Computed values

Compound & Space group & Case & Method & Remark & Result \\
\hline
CdGa4Sb4Te & #160 & - & DFT-r2SCAN & doubtful & κ_L,c(300 K) 5.789 W/(m K) \\
TiPd2Zn & #123 & - & HISS & - & near-Fermi-level density of states (DOS, window half-width ≈ 0.2 eV) 0.537 states/eV per atom; average v_F 4.616 10⁵ m/s \\
Cs3AuCl2 & #139 & - & DFT-PBEsol & - & hole eff. mass (directional harmonic avg.) 0.647 m_0; G_VRH 5.94 GPa; Young's modulus (Voigt–Reuss–Hill average) 15.46 GPa; C11 20.46 GPa; C12 14.43 GPa \\
Y6WO12 & R-3 & -2.4% uniaxial strain along [0001] & DFT-PBEsol & - & total energy per atom referenced to zero strain 5.522 meV per atom; uniaxial stress σ (positive in tension) -5.641 GPa \\
ZrRhBi & #216 & biaxially strained by +2% in the (001) plane & DFT-r2SCAN & - & total energy per atom referenced to zero strain 11.78 meV per atom; mean in-plane normal stress in the tension-positive convention 4.220 GPa \\
Ga4N3As & #25 & - & DFT-r2SCAN & - & D_calc 6.015 g/cm^3; average distance from each atom to its closest neighbor 2.026 Å; lattice constant a 3.371 Å; cell parameter along the b axis 6.851 Å; c 4.731 Å; Ga-site bond distance averaged over the first neighbor shell 1.999 Å \\
InB3N3P & #160 & - & DFT-r2SCAN & - & min. optical phonon freq. at Γ (imag. as negative) 93.63 1/cm \\
YNi2Cu4 & #139 & - & DFT-r2SCAN & - & intrinsic resistivity at 300 K 13.1 μΩ-cm \\
Ba2CdTeO6 & #148 & biaxially strained by +3.6% in the (0001) plane & SevenNet-0+D3(BJ) (machine-learned potential) & - & total energy per atom referenced to zero strain 20.63 meV per atom; mean in-plane normal stress in the tension-positive convention 5.997 GPa \\
Hf2ZrTiS4Se4 & #12 & - & r2SCAN+D3(BJ) & - & ΔE_f -1.64 eV atom⁻¹ \\
Hg4ZnS4Te & #44 & - & Stillinger-Weber (force field) & - & incompressibility 67 GPa \\
PtCoO2 delafossite & - & (10-10) plane strained biaxially by +3%, remaining dimensions unchanged & DFT-PBEsol & - & min. optical phonon freq. at Γ (imag. as negative) 153.1 1/cm \\